Task: estimate the MACE-MPA-0 (machine-learned potential) result for Pb5Se3Te2 (Immm).
Answer: lowest zone-center optical phonon frequency (negative if imaginary) -31.22 cm^-1

Q: What does AM05 give for NaRhF6 (R-3) (-2.4% (0001) biaxial strain, out-of-plane dimension fixed)?
A: The average DOS within approximately ±0.2 eV of the Fermi level is 0.865 states/eV per atom, the spin polarisation in the vicinity of the Fermi level is -99.93 % and the largest local magnetic moment (spin contribution) is 1.114 Bohr magnetons.

Task: estimate the r²SCAN result for Ti4ZnCoN2 (Amm2).
Answer: E_f -1.10 eV atom⁻¹

Task: estimate the PBEsol result for NaLaSn2O6 (R3).
Answer: electron effective mass m* 0.42 mₑ

Q: What does PBEsol give for CuSn5 (Cmmm)?
A: The lowest zone-center optical phonon frequency (negative if imaginary) is -52.40 cm^-1.

Q: What does PBEsol give for SrCO3 (strontium carbonate) (R3m)?
A: The lowest zone-center optical phonon frequency (negative if imaginary) is 120.7 cm^-1, the direction-averaged optical dielectric constant is 2.908, the polarization-averaged long-wavelength refractive index is 1.705 and the signed birefringence (nε − nω) is -0.209.
Experiment gives SrCO3 (Pnma) a refractive index of 1.61 (at 589 nm). Experiment gives SrCO3 (strontianite, Pnma) a size of the birefringence of 0.148 (at 589 nm, gamma minus alpha).

Task: estimate the PBEsol result for TaWMo2As4 (Pmm2).
Answer: E_f -0.27 eV atom⁻¹

Q: What does GFN1-xTB (tight binding) give for SnGe6Si (P3m1) (at 1 GPa)?
A: The atomic volume is 24.6 Å^3/atom.